Relaxed structures from a DFT study of the ligand transfer F* + HBr → Br* + HF, which hands Br to a top In atom (originally bonded to 3 O and 3 F) on fluorinated bixbyite In2O3(111), with 3.4 F per nm²

They can include metastable forms and reference structures, such as a clean host or a free molecule. Learned potentials proposed many of the starting structures, and made any amorphous part.

A slab (BrF12HIn48O66), relaxed in r2SCAN+rVV10 with the first 43 atoms held:
128
Lattice="14.3236 0 0 -7.1618 12.4046 0 0 0 25" pbc="T T F"
F 4.151 0.143 6.001
F 12.12 3.526 6
F 5.206 8.733 6
F -0.077 6.39 6.285
F 1.662 9.144 6.285
F -1.592 9.274 6.285
O 3.451 6.006 6.653
O -3.689 6.41 6.653
O 0.23 12.391 6.653
O 8.844 3.03 6.839
O 5.36 3.228 6.839
O 7.274 6.145 6.839
O 10.521 0.148 6.889
O 2.026 3.216 6.889
O 8.93 9.039 6.889
In -1.907 5.341 7.19
In 3.485 8.084 7.189
In -1.586 11.382 7.19
In 3.672 1.929 7.34
In 7.034 1.99 7.258
In 10.812 2.217 7.339
In 9.079 5.097 7.258
In 5.366 5.315 7.258
In 6.993 8.256 7.339
In -0.003 8.269 7.433
In 1.715 5.209 7.535
In -3.512 8.311 7.536
In 1.789 11.287 7.535
In 0.351 2.24 7.654
In -5.401 10.977 7.654
In 5.042 11.591 7.654
O 1.878 0.639 7.798
O 12.827 1.309 7.797
O 6.772 10.455 7.797
O -0.246 4.362 8.107
O 3.502 10.012 8.106
O -3.265 10.432 8.107
O 5.278 0.785 8.201
O 11.001 4.179 8.202
O 5.2 7.438 8.201
O -1.668 7.31 8.318
O 1.661 7.307 8.317
O -0.001 10.191 8.318
O 7.333 2.216 9.345
O 5.456 4.943 9.325
O 8.723 5.173 9.341
O 3.474 2.353 9.522
O 7.458 8.198 9.526
O 10.542 1.829 9.568
O 1.929 4.887 9.705
O -3.909 8.277 9.705
O 1.964 11.653 9.728
O 0.292 2.027 9.827
O -5.559 11.137 9.817
O 5.269 11.651 9.824
In 2.061 0.869 10.125
In 12.544 1.35 10.145
In 6.888 10.172 10.135
In 5.406 1.303 10.195
In 10.49 4.025 10.213
In 5.573 7.056 10.207
In 0.001 4.149 10.307
In -3.583 10.329 10.301
In 3.581 10.331 10.307
In 7.16 4.105 10.37
In 3.815 4.232 10.454
In 1.779 6.946 10.479
In 8.903 6.962 10.46
In -2.064 7.39 10.471
In 0.274 10.491 10.483
In 8.764 1.177 10.569
O -0.292 6.259 10.791
O 1.884 9.047 10.821
O -1.597 9.537 10.788
O -1.92 3.393 10.925
O 5.196 9.032 10.914
O -3.267 12.377 10.913
O 6.861 0.064 11.127
O 10.84 5.912 11.123
O 3.756 6.434 11.11
O 5.571 3.052 11.368
O 8.892 3.252 11.41
O 7 6.006 11.377
O 1.656 0.996 12.257
O 12.663 0.96 12.294
O 7.206 10.467 12.253
O 0.258 3.954 12.506
O 3.313 4.113 12.458
O 9.024 7.448 12.463
O -3.911 10.189 12.466
O 3.669 10.695 12.46
O 9.053 0.727 12.68
O 1.483 7.016 12.836
O -1.881 7.624 12.809
O 0.357 10.266 12.885
In -0.341 6.053 12.981
In 2.118 9.156 13.023
In -1.794 9.681 12.969
In -1.69 3.079 13.09
In 5.384 9.415 13.086
In -7.129 12.4 13.115
In -3.733 12.357 13.074
In 7.108 0.093 13.297
In 3.486 6.089 13.31
In 10.647 6.334 13.322
In 1.886 2.951 13.444
In 5.184 3.223 13.447
In 8.747 9.282 13.413
In 10.936 0.185 13.456
In 8.942 2.956 13.503
In 7.274 6.282 13.458
O 3.808 8.152 13.714
O -1.901 11.611 13.725
O 6.991 2.197 13.829
O -2.009 5.068 13.755
O 8.956 5.048 13.883
O 5.44 5.28 13.872
O 3.642 1.86 13.983
O 10.899 2.277 13.963
O 6.933 8.309 13.992
F 0.055 1.899 14.294
F -5.508 11.441 14.284
F 5.678 11.444 14.279
F 2.153 4.782 14.63
F -4.115 8.151 14.616
F 0.235 12.241 15.541
Br 2.928 11.146 15.575
H 1.13 11.875 15.703

A slab (BrF12HIn48O66), relaxed in r2SCAN+rVV10 with the first 43 atoms held:
128
Lattice="14.3236 0 0 -7.1618 12.4046 0 0 0 25" pbc="T T F"
F 4.151 0.143 6.001
F 12.12 3.526 6
F 5.206 8.733 6
F -0.077 6.39 6.285
F 1.662 9.144 6.285
F -1.592 9.274 6.285
O 3.451 6.006 6.653
O -3.689 6.41 6.653
O 0.23 12.391 6.653
O 8.844 3.03 6.839
O 5.36 3.228 6.839
O 7.274 6.145 6.839
O 10.521 0.148 6.889
O 2.026 3.216 6.889
O 8.93 9.039 6.889
In -1.907 5.341 7.19
In 3.485 8.084 7.189
In -1.586 11.382 7.19
In 3.672 1.929 7.34
In 7.034 1.99 7.258
In 10.812 2.217 7.339
In 9.079 5.097 7.258
In 5.366 5.315 7.258
In 6.993 8.256 7.339
In -0.003 8.269 7.433
In 1.715 5.209 7.535
In -3.512 8.311 7.536
In 1.789 11.287 7.535
In 0.351 2.24 7.654
In -5.401 10.977 7.654
In 5.042 11.591 7.654
O 1.878 0.639 7.798
O 12.827 1.309 7.797
O 6.772 10.455 7.797
O -0.246 4.362 8.107
O 3.502 10.012 8.106
O -3.265 10.432 8.107
O 5.278 0.785 8.201
O 11.001 4.179 8.202
O 5.2 7.438 8.201
O -1.668 7.31 8.318
O 1.661 7.307 8.317
O -0.001 10.191 8.318
O 7.31 2.248 9.329
O 5.442 4.946 9.331
O 8.72 5.212 9.329
O 10.552 1.849 9.534
O 3.479 2.341 9.54
O 7.446 8.216 9.533
O 1.935 4.873 9.711
O -3.912 8.289 9.708
O 1.969 11.649 9.705
O 0.293 2.019 9.834
O -5.562 11.139 9.834
O 5.26 11.646 9.828
In 12.534 1.351 10.147
In 6.878 10.181 10.147
In 2.059 0.871 10.161
In 5.418 1.29 10.208
In 10.5 4.053 10.211
In 5.562 7.062 10.207
In 0.008 4.132 10.321
In -3.583 10.331 10.31
In 3.573 10.338 10.308
In 7.159 4.138 10.364
In 8.756 1.208 10.463
In 3.819 4.213 10.481
In 1.779 6.923 10.472
In 8.898 6.983 10.466
In -2.061 7.395 10.471
In 0.271 10.492 10.469
O -0.3 6.24 10.79
O 1.892 9.029 10.78
O -1.607 9.533 10.789
O -1.919 3.396 10.937
O 5.179 9.037 10.93
O -3.262 12.371 10.927
O 6.873 0.049 11.126
O 10.841 5.935 11.127
O 3.76 6.42 11.127
O 5.597 3.048 11.378
O 8.887 3.331 11.379
O 6.996 6.035 11.379
O 12.629 0.941 12.274
O 1.663 0.975 12.312
O 7.168 10.471 12.288
O 9.119 0.847 12.463
O 0.271 3.925 12.541
O 3.325 4.077 12.49
O 9.028 7.481 12.467
O -3.892 10.219 12.518
O 3.623 10.661 12.507
O 1.483 6.987 12.805
O -1.871 7.628 12.828
O 0.376 10.214 12.821
In -0.346 6.029 12.976
In 2.109 9.091 12.967
In -1.763 9.69 12.973
In -1.702 3.05 13.104
In 5.362 9.401 13.096
In -3.658 12.35 13.088
In 7.148 12.398 13.132
In 7.33 0.012 13.321
In 3.511 6.063 13.317
In 10.65 6.346 13.323
In 10.837 0.181 13.434
In 8.741 9.299 13.444
In 1.904 2.93 13.509
In 8.964 2.959 13.459
In 5.252 3.17 13.458
In 7.285 6.285 13.46
O -2.019 5.053 13.747
O 3.79 8.137 13.749
O -1.775 11.622 13.752
O 7.06 2.117 13.876
O 8.967 5.055 13.876
O 5.472 5.241 13.875
O 3.696 1.832 13.988
O 10.891 2.253 14.005
O 6.92 8.308 14.007
F -0.049 1.853 14.29
F -5.577 11.418 14.337
F 5.496 11.496 14.313
F 2.184 4.873 14.637
F -4.139 8.147 14.643
F 1.957 11.909 14.636
Br 1.859 2.722 16.658
H 1.668 1.317 16.786

A slab (BrF12HIn48O66), relaxed in r2SCAN+rVV10 with the first 43 atoms held:
128
Lattice="14.3236 0 0 -7.1618 12.4046 0 0 0 25" pbc="T T F"
F 4.151 0.143 6.001
F 12.12 3.526 6
F 5.206 8.733 6
F -0.077 6.39 6.285
F 1.662 9.144 6.285
F -1.592 9.274 6.285
O 3.451 6.006 6.653
O -3.689 6.41 6.653
O 0.23 12.391 6.653
O 8.844 3.03 6.839
O 5.36 3.228 6.839
O 7.274 6.145 6.839
O 10.521 0.148 6.889
O 2.026 3.216 6.889
O 8.93 9.039 6.889
In -1.907 5.341 7.19
In 3.485 8.084 7.189
In -1.586 11.382 7.19
In 3.672 1.929 7.34
In 7.034 1.99 7.258
In 10.812 2.217 7.339
In 9.079 5.097 7.258
In 5.366 5.315 7.258
In 6.993 8.256 7.339
In -0.003 8.269 7.433
In 1.715 5.209 7.535
In -3.512 8.311 7.536
In 1.789 11.287 7.535
In 0.351 2.24 7.654
In -5.401 10.977 7.654
In 5.042 11.591 7.654
O 1.878 0.639 7.798
O 12.827 1.309 7.797
O 6.772 10.455 7.797
O -0.246 4.362 8.107
O 3.502 10.012 8.106
O -3.265 10.432 8.107
O 5.278 0.785 8.201
O 11.001 4.179 8.202
O 5.2 7.438 8.201
O -1.668 7.31 8.318
O 1.661 7.307 8.317
O -0.001 10.191 8.318
O 7.312 2.246 9.329
O 5.447 4.946 9.329
O 8.718 5.209 9.329
O 10.553 1.845 9.534
O 3.479 2.339 9.536
O 7.445 8.218 9.536
O 1.934 4.873 9.706
O -3.913 8.29 9.708
O 1.97 11.645 9.707
O 0.293 2.02 9.835
O -5.561 11.137 9.833
O 5.261 11.649 9.833
In 2.059 0.867 10.154
In 5.422 1.288 10.207
In 12.537 1.352 10.153
In 10.496 4.051 10.209
In 5.562 7.066 10.21
In 6.88 10.184 10.154
In 0 4.139 10.312
In -3.582 10.332 10.311
In 3.574 10.337 10.312
In 7.159 4.134 10.369
In 8.758 1.205 10.465
In 3.823 4.215 10.465
In 1.782 6.922 10.471
In 8.897 6.981 10.462
In -2.062 7.397 10.471
In 0.272 10.489 10.471
O -0.296 6.251 10.788
O 1.893 9.025 10.788
O -1.607 9.535 10.79
O -1.926 3.395 10.932
O 5.182 9.041 10.934
O -3.259 12.372 10.927
O 6.877 0.046 11.127
O 10.842 5.934 11.125
O 3.759 6.423 11.127
O 5.597 3.042 11.38
O 8.886 3.328 11.38
O 6.994 6.033 11.38
O 1.664 0.956 12.302
O 12.645 0.956 12.294
O 7.171 10.481 12.3
O 9.124 0.846 12.465
O 0.257 3.934 12.511
O 3.33 4.076 12.466
O 9.027 7.475 12.462
O -3.894 10.224 12.52
O 3.622 10.662 12.514
O 1.487 6.972 12.825
O -1.874 7.628 12.826
O 0.376 10.208 12.825
In -0.351 6.032 12.974
In 2.11 9.085 12.974
In -1.766 9.69 12.976
In -1.705 3.058 13.101
In 5.36 9.401 13.104
In -3.651 12.357 13.09
In 14.313 0.002 13.159
In 7.335 0.009 13.323
In 3.499 6.047 13.323
In 10.645 6.344 13.322
In 10.838 0.182 13.446
In 1.895 2.925 13.447
In 8.74 9.29 13.435
In 8.96 2.957 13.461
In 5.241 3.164 13.462
In 7.277 6.279 13.461
O -2.022 5.055 13.745
O 3.791 8.126 13.746
O -1.774 11.626 13.747
O 7.054 2.114 13.872
O 8.96 5.053 13.873
O 5.461 5.235 13.872
O 3.667 1.842 14.006
O 10.89 2.257 14.004
O 6.92 8.303 14.002
F 0.045 1.898 14.303
F 5.496 11.496 14.311
F -5.569 11.404 14.358
F 2.174 4.753 14.638
F -4.139 8.146 14.635
F 1.952 11.912 14.638
H -6.079 11.863 16.239
Br 0.31 0.035 17.291

A slab (BrF11In48O66), relaxed in r2SCAN+rVV10 with the first 43 atoms held:
126
Lattice="14.3236 0 0 -7.1618 12.4046 0 0 0 25" pbc="T T F"
F 4.151 0.143 6.001
F 12.12 3.526 6
F 5.206 8.733 6
F -0.077 6.39 6.285
F 1.662 9.144 6.285
F -1.592 9.274 6.285
O 3.451 6.006 6.653
O -3.689 6.41 6.653
O 0.23 12.391 6.653
O 8.844 3.03 6.839
O 5.36 3.228 6.839
O 7.274 6.145 6.839
O 10.521 0.148 6.889
O 2.026 3.216 6.889
O 8.93 9.039 6.889
In -1.907 5.341 7.19
In 3.485 8.084 7.189
In -1.586 11.382 7.19
In 3.672 1.929 7.34
In 7.034 1.99 7.258
In 10.812 2.217 7.339
In 9.079 5.097 7.258
In 5.366 5.315 7.258
In 6.993 8.256 7.339
In -0.003 8.269 7.433
In 1.715 5.209 7.535
In -3.512 8.311 7.536
In 1.789 11.287 7.535
In 0.351 2.24 7.654
In -5.401 10.977 7.654
In 5.042 11.591 7.654
O 1.878 0.639 7.798
O 12.827 1.309 7.797
O 6.772 10.455 7.797
O -0.246 4.362 8.107
O 3.502 10.012 8.106
O -3.265 10.432 8.107
O 5.278 0.785 8.201
O 11.001 4.179 8.202
O 5.2 7.438 8.201
O -1.668 7.31 8.318
O 1.661 7.307 8.317
O -0.001 10.191 8.318
O 7.312 2.246 9.327
O 5.448 4.947 9.327
O 8.72 5.21 9.327
O 10.558 1.844 9.539
O 3.475 2.338 9.54
O 7.446 8.219 9.533
O 1.935 4.872 9.709
O -3.912 8.29 9.706
O 1.968 11.645 9.703
O 0.29 2.019 9.838
O -5.562 11.141 9.835
O 5.262 11.651 9.836
In 6.88 10.184 10.15
In 2.053 0.87 10.172
In 5.415 1.286 10.209
In 12.54 1.348 10.166
In 10.493 4.051 10.207
In 5.565 7.066 10.208
In 0.005 4.132 10.32
In -3.582 10.334 10.311
In 3.572 10.335 10.308
In 7.16 4.135 10.363
In 8.756 1.204 10.46
In 3.825 4.216 10.462
In 1.782 6.92 10.471
In 8.899 6.983 10.46
In -2.061 7.397 10.47
In 0.272 10.489 10.468
O -0.298 6.239 10.789
O 1.89 9.023 10.782
O -1.605 9.534 10.782
O -1.93 3.395 10.938
O 5.182 9.04 10.93
O -3.27 12.378 10.939
O 6.871 0.045 11.124
O 10.842 5.933 11.124
O 3.762 6.426 11.124
O 5.602 3.044 11.375
O 8.885 3.326 11.377
O 6.998 6.034 11.375
O 1.645 0.973 12.335
O 12.672 0.963 12.324
O 7.171 10.468 12.292
O 9.119 0.837 12.457
O 0.256 3.91 12.534
O 3.341 4.09 12.464
O 9.028 7.479 12.461
O -3.882 10.211 12.506
O 3.615 10.661 12.497
O 1.488 6.973 12.816
O -1.868 7.629 12.817
O 0.376 10.21 12.82
In -0.349 6.032 12.972
In 2.108 9.088 12.967
In -1.764 9.69 12.968
In -1.747 3.084 13.1
In 5.36 9.397 13.099
In -3.659 12.349 13.106
In 7.162 12.361 13.184
In 7.331 0.005 13.319
In 3.519 6.061 13.323
In 10.645 6.352 13.319
In 10.833 0.176 13.437
In 8.75 9.289 13.445
In 1.942 2.956 13.476
In 8.95 2.959 13.458
In 5.263 3.171 13.456
In 7.286 6.284 13.457
O 3.789 8.136 13.749
O -2.027 5.072 13.751
O -1.775 11.62 13.751
O 7.06 2.108 13.876
O 8.964 5.054 13.871
O 5.477 5.239 13.872
O 3.708 1.844 13.991
O 10.866 2.253 14.001
O 6.922 8.302 14.001
F -5.529 11.352 14.333
F 5.462 11.429 14.309
F -4.129 8.134 14.639
F 1.96 11.907 14.636
F 2.242 4.815 14.652
Br 0.028 1.892 15.142

A slab (BrF12HIn48O66), relaxed in r2SCAN+rVV10 with the first 43 atoms held:
128
Lattice="14.3236 0 0 -7.1618 12.4046 0 0 0 25" pbc="T T F"
F 4.151 0.143 6.001
F 12.12 3.526 6
F 5.206 8.733 6
F -0.077 6.39 6.285
F 1.662 9.144 6.285
F -1.592 9.274 6.285
O 3.451 6.006 6.653
O -3.689 6.41 6.653
O 0.23 12.391 6.653
O 8.844 3.03 6.839
O 5.36 3.228 6.839
O 7.274 6.145 6.839
O 10.521 0.148 6.889
O 2.026 3.216 6.889
O 8.93 9.039 6.889
In -1.907 5.341 7.19
In 3.485 8.084 7.189
In -1.586 11.382 7.19
In 3.672 1.929 7.34
In 7.034 1.99 7.258
In 10.812 2.217 7.339
In 9.079 5.097 7.258
In 5.366 5.315 7.258
In 6.993 8.256 7.339
In -0.003 8.269 7.433
In 1.715 5.209 7.535
In -3.512 8.311 7.536
In 1.789 11.287 7.535
In 0.351 2.24 7.654
In -5.401 10.977 7.654
In 5.042 11.591 7.654
O 1.878 0.639 7.798
O 12.827 1.309 7.797
O 6.772 10.455 7.797
O -0.246 4.362 8.107
O 3.502 10.012 8.106
O -3.265 10.432 8.107
O 5.278 0.785 8.201
O 11.001 4.179 8.202
O 5.2 7.438 8.201
O -1.668 7.31 8.318
O 1.661 7.307 8.317
O -0.001 10.191 8.318
O 7.328 2.241 9.332
O 5.474 4.95 9.33
O 8.733 5.203 9.346
O 3.48 2.36 9.526
O 7.46 8.209 9.547
O 10.544 1.832 9.554
O 1.941 4.883 9.7
O -3.913 8.276 9.712
O 1.963 11.643 9.725
O 0.298 2.027 9.822
O -5.564 11.142 9.824
O 5.254 11.651 9.83
In 2.062 0.873 10.136
In 12.548 1.355 10.129
In 6.878 10.186 10.137
In 5.398 1.323 10.187
In 10.488 4.025 10.207
In 5.584 7.066 10.209
In 0.009 4.15 10.299
In -3.581 10.337 10.301
In 3.563 10.328 10.328
In 7.175 4.126 10.371
In 8.757 1.182 10.52
In 3.829 4.238 10.455
In 1.793 6.94 10.479
In 8.911 6.981 10.51
In -2.059 7.394 10.474
In 0.266 10.468 10.483
O -0.284 6.252 10.778
O 1.89 9.03 10.824
O -1.621 9.538 10.788
O -1.917 3.397 10.912
O 5.188 9.046 10.911
O -3.265 12.39 10.921
O 6.851 0.069 11.07
O 10.838 5.902 11.13
O 3.774 6.417 11.102
O 5.603 3.055 11.382
O 8.888 3.255 11.399
O 7.032 6.04 11.393
O 1.653 0.997 12.27
O 12.677 0.965 12.267
O 7.174 10.486 12.278
O 0.275 3.943 12.489
O 3.337 4.093 12.459
O 9.101 7.474 12.549
O -3.924 10.222 12.468
O 3.628 10.672 12.525
O 9.053 0.728 12.607
O 1.496 6.989 12.831
O -1.866 7.599 12.768
O 0.321 10.271 12.781
In -0.324 6.04 12.968
In -1.813 9.663 12.993
In 0.013 0.013 13.141
In -1.671 3.067 13.072
In 2.079 9.105 13.068
In 5.354 9.397 13.08
In -3.717 12.357 13.083
In 7.126 0.052 13.198
In 3.514 6.06 13.312
In 10.681 6.242 13.307
In 10.934 0.205 13.409
In 1.897 2.942 13.438
In 8.703 9.341 13.421
In 8.935 2.917 13.487
In 5.208 3.187 13.459
In 7.288 6.277 13.482
O 3.831 8.098 13.674
O -1.969 5.039 13.765
O -1.866 11.613 13.758
O 7.004 2.107 13.872
O 10.901 2.284 13.919
O 8.953 5.009 13.867
O 5.474 5.237 13.88
O 3.651 1.849 13.996
O 6.916 8.304 13.97
F 0.039 1.911 14.301
F -5.543 11.485 14.303
F 5.573 11.51 14.299
F 2.171 4.759 14.628
F 1.913 9.832 15.126
F 2.69 11.977 15.133
H 2.298 10.845 15.188
Br -3.867 8.357 15.286

A slab (BrF12HIn48O66), relaxed in r2SCAN+rVV10 with the first 43 atoms held:
128
Lattice="14.3236 0 0 -7.1618 12.4046 0 0 0 25" pbc="T T F"
F 4.151 0.143 6.001
F 12.12 3.526 6
F 5.206 8.733 6
F -0.077 6.39 6.285
F 1.662 9.144 6.285
F -1.592 9.274 6.285
O 3.451 6.006 6.653
O -3.689 6.41 6.653
O 0.23 12.391 6.653
O 8.844 3.03 6.839
O 5.36 3.228 6.839
O 7.274 6.145 6.839
O 10.521 0.148 6.889
O 2.026 3.216 6.889
O 8.93 9.039 6.889
In -1.907 5.341 7.19
In 3.485 8.084 7.189
In -1.586 11.382 7.19
In 3.672 1.929 7.34
In 7.034 1.99 7.258
In 10.812 2.217 7.339
In 9.079 5.097 7.258
In 5.366 5.315 7.258
In 6.993 8.256 7.339
In -0.003 8.269 7.433
In 1.715 5.209 7.535
In -3.512 8.311 7.536
In 1.789 11.287 7.535
In 0.351 2.24 7.654
In -5.401 10.977 7.654
In 5.042 11.591 7.654
O 1.878 0.639 7.798
O 12.827 1.309 7.797
O 6.772 10.455 7.797
O -0.246 4.362 8.107
O 3.502 10.012 8.106
O -3.265 10.432 8.107
O 5.278 0.785 8.201
O 11.001 4.179 8.202
O 5.2 7.438 8.201
O -1.668 7.31 8.318
O 1.661 7.307 8.317
O -0.001 10.191 8.318
O 7.303 2.244 9.332
O 5.446 4.94 9.325
O 8.711 5.203 9.323
O 10.555 1.843 9.539
O 3.474 2.339 9.547
O 7.45 8.219 9.53
O 1.932 4.87 9.716
O -3.908 8.29 9.703
O 1.966 11.648 9.701
O 0.294 2.024 9.84
O -5.561 11.135 9.833
O 5.263 11.652 9.836
In 6.88 10.183 10.147
In 2.052 0.86 10.152
In 5.412 1.287 10.21
In 12.542 1.349 10.162
In 10.491 4.049 10.206
In 5.58 7.068 10.198
In -0.001 4.143 10.334
In -3.576 10.326 10.309
In 3.571 10.336 10.306
In 7.155 4.134 10.365
In 8.753 1.203 10.46
In 3.821 4.219 10.473
In 1.771 6.917 10.48
In 8.904 6.979 10.452
In -2.057 7.387 10.477
In 0.271 10.488 10.467
O -0.305 6.235 10.816
O 1.893 9.028 10.772
O -1.602 9.527 10.786
O -1.929 3.387 10.93
O 5.184 9.041 10.929
O -3.272 12.372 10.933
O 6.865 0.043 11.125
O 10.826 5.936 11.105
O 3.782 6.421 11.099
O 5.578 3.053 11.381
O 8.881 3.324 11.378
O 6.998 6.031 11.374
O 1.64 0.949 12.315
O 12.671 0.962 12.327
O 7.175 10.469 12.289
O 9.111 0.836 12.457
O 3.309 4.121 12.5
O 9.022 7.479 12.453
O -3.879 10.201 12.505
O 3.613 10.664 12.494
O 0.256 3.907 12.56
O 1.535 6.958 12.761
O -1.873 7.625 12.83
O 0.379 10.204 12.817
In -0.357 6.05 13.049
In 2.108 9.077 12.958
In -1.756 9.679 12.974
In -1.764 3.079 13.094
In 5.366 9.411 13.097
In -3.653 12.325 13.097
In 7.153 12.354 13.188
In 7.329 0 13.32
In 3.576 6.108 13.269
In 10.627 6.345 13.311
In 10.822 0.171 13.439
In 1.928 2.884 13.401
In 8.751 9.286 13.446
In 8.947 2.957 13.461
In 5.263 3.172 13.464
In 7.289 6.29 13.454
O -2.095 5.047 13.682
O 3.802 8.156 13.758
O -1.772 11.611 13.756
O 7.053 2.107 13.877
O 8.944 5.048 13.872
O 5.48 5.242 13.864
O 3.703 1.833 13.962
O 10.857 2.235 14.01
O 6.921 8.305 14.001
F -5.524 11.356 14.326
F 5.466 11.422 14.313
F -4.151 8.127 14.64
F 1.947 11.904 14.637
F 2.344 4.86 14.799
Br 0.061 1.888 15.143
H 1.266 5.459 15.087
F 0.339 5.933 15.158

A slab (BrF11In48O66), relaxed in r2SCAN+rVV10 with the first 43 atoms held:
126
Lattice="14.3236 0 0 -7.1618 12.4046 0 0 0 25" pbc="T T F"
F 4.151 0.143 6.001
F 12.12 3.526 6
F 5.206 8.733 6
F -0.077 6.39 6.285
F 1.662 9.144 6.285
F -1.592 9.274 6.285
O 3.451 6.006 6.653
O -3.689 6.41 6.653
O 0.23 12.391 6.653
O 8.844 3.03 6.839
O 5.36 3.228 6.839
O 7.274 6.145 6.839
O 10.521 0.148 6.889
O 2.026 3.216 6.889
O 8.93 9.039 6.889
In -1.907 5.341 7.19
In 3.485 8.084 7.189
In -1.586 11.382 7.19
In 3.672 1.929 7.34
In 7.034 1.99 7.258
In 10.812 2.217 7.339
In 9.079 5.097 7.258
In 5.366 5.315 7.258
In 6.993 8.256 7.339
In -0.003 8.269 7.433
In 1.715 5.209 7.535
In -3.512 8.311 7.536
In 1.789 11.287 7.535
In 0.351 2.24 7.654
In -5.401 10.977 7.654
In 5.042 11.591 7.654
O 1.878 0.639 7.798
O 12.827 1.309 7.797
O 6.772 10.455 7.797
O -0.246 4.362 8.107
O 3.502 10.012 8.106
O -3.265 10.432 8.107
O 5.278 0.785 8.201
O 11.001 4.179 8.202
O 5.2 7.438 8.201
O -1.668 7.31 8.318
O 1.661 7.307 8.317
O -0.001 10.191 8.318
O 7.312 2.25 9.328
O 5.463 4.957 9.334
O 8.726 5.226 9.336
O 10.548 1.841 9.532
O 3.484 2.348 9.532
O 7.452 8.218 9.551
O 1.943 4.874 9.703
O -3.911 8.284 9.715
O 1.962 11.641 9.707
O 0.291 2.02 9.828
O -5.565 11.14 9.83
O 5.254 11.65 9.83
In 2.062 0.872 10.148
In 12.535 1.352 10.145
In 6.875 10.189 10.145
In 5.421 1.293 10.208
In 10.491 4.043 10.204
In 5.576 7.069 10.21
In 0.003 4.135 10.304
In -3.581 10.337 10.309
In 3.564 10.336 10.308
In 7.171 4.142 10.369
In 8.751 1.2 10.464
In 3.832 4.221 10.462
In 1.788 6.92 10.468
In 8.908 6.992 10.511
In -2.057 7.398 10.476
In 0.258 10.485 10.477
O -0.29 6.241 10.775
O 1.884 9.025 10.79
O -1.616 9.538 10.802
O -1.927 3.393 10.928
O 5.175 9.045 10.924
O -3.263 12.384 10.924
O 6.873 0.046 11.124
O 10.837 5.919 11.13
O 3.771 6.427 11.125
O 5.607 3.051 11.378
O 8.887 3.319 11.379
O 7.026 6.053 11.393
O 1.656 0.98 12.286
O 12.639 0.951 12.285
O 7.149 10.493 12.291
O 9.11 0.834 12.467
O 0.266 3.923 12.497
O 3.34 4.083 12.464
O -3.918 10.231 12.488
O 3.609 10.658 12.511
O 9.093 7.492 12.55
O 1.495 6.963 12.813
O -1.862 7.596 12.782
O 0.354 10.196 12.837
In -0.335 6.016 12.96
In 2.09 9.081 12.976
In -1.804 9.665 13.005
In -1.697 3.036 13.094
In 5.334 9.402 13.089
In -3.671 12.354 13.092
In 14.311 0.018 13.152
In 3.507 6.05 13.321
In 10.676 6.252 13.307
In 0.152 12.397 13.321
In 10.828 0.175 13.446
In 1.902 2.927 13.433
In 8.69 9.355 13.429
In 8.949 2.927 13.458
In 5.241 3.163 13.459
In 7.288 6.278 13.479
O -1.794 11.617 13.74
O -1.986 5.021 13.757
O 3.774 8.129 13.753
O 7.042 2.097 13.876
O 8.957 5.021 13.866
O 5.469 5.235 13.875
O 3.665 1.844 14.001
O 10.888 2.247 13.999
O 6.892 8.303 13.967
F 0.03 1.9 14.314
F -5.58 11.47 14.315
F 5.487 11.511 14.316
F 2.166 4.756 14.629
F 1.953 11.904 14.64
Br -3.89 8.349 15.298
